At the HSE06 level, Li interstitial within a freestanding 2H-MoSe2 monolayer (remark: the same atoms are lower as another defect; such sites, shapes and spins missed their lab check) shows a separation between the Li atom and its closest neighbour, Mo, for q = 0 of 2.25 Å, a net Bader charge of Li in the 0 charge state of 0.79 e, a separation between the Li atom and its closest neighbour, Mo, for q = -1 of 2.25 Å, a net Bader charge of Li in the -1 charge state of 0.79 e, a total spin magnetization for charge state -2 of 1 Bohr magnetons and a separation between the Li atom and its closest neighbour, Mo, for q = -2 of 2.25 Å.